* threefold F in HfO2, 3.2 nm on 1.3 nm of SiO2 with a dipole of +0.2 V: VASP (PBEsol, Makov-Payne) binding energy Eb 0.000 eV, log₁₀ of the Vth drift in mV -0.869, common logarithm of the gate leakage in amperes per square centimeter -4.01, log10 RTS noise [µV] 2.29